First-principles data

interstitial H near the interface of SiO2 on the polar faces of 4H-SiC, 1.5 Å into the amorphous SiO2 from interface 2, the C face, (000-1), of 4H-SiC against SiO2, bonded to 2 O at charge +1, bonded to 1 O at charge -1 / HSE06 hybrid DFT (remark: one site in one model; includes a wider rearrangement of the stack; the H stays a proton, with its electrons on the stack's own atoms; not converged with the cell's size; its depth differs with its charge; this method missed its lab check) / transition level above valence band of 4H-SiC (+1/-1) 1.75 eV / transition level below conduction band of 4H-SiC (+1/-1) 1.39 eV / transition level above valence band of amorphous SiO2 (+1/-1) 4.04 eV / transition level below conduction band of amorphous SiO2 (+1/-1) 3.44 eV